Calculated properties

Calculations on a surface Ni atom (bonded to 4 Si, and to Cl and W of the adsorbate; 0.3 Å above the adsorbate-free surface's top heavy atom) beside intact adsorbed WOCl4 on bare, unpassivated NiSi(010) (space group No. 62, Pnma setting, b shortest) (coverage 0.89 per nm²) with PBEsol ΔSCF on r2SCAN+rVV10 geometries (remark: its lab check passed, but had no case like this; the thin slab distorts; the surface is metastable, as it has a lower form; at best metastable, as a reacted form is lower) yield a Ni 2p3/2 binding energy shift relative to the substrate peak of -0.69 eV.